At the r²SCANh level, TlZn₆Be₆AuS₁₄ in R3 shows a formation energy from the elements of -0.92 eV per atom.
At the r²SCAN+rVV10 level, NaSr₃GaSbAsTe₂ in P2₁/c shows a formation energy from the elements of -1.32 eV per atom.
At the r²SCANh level, LiSiSe₂ in P1̄ shows a formation energy from the elements of -0.89 eV per atom.
At the DFT-r2SCAN level, Ni₂₃OsSi₈ in P4/mmm shows a formation energy from the elements of -0.40 eV per atom.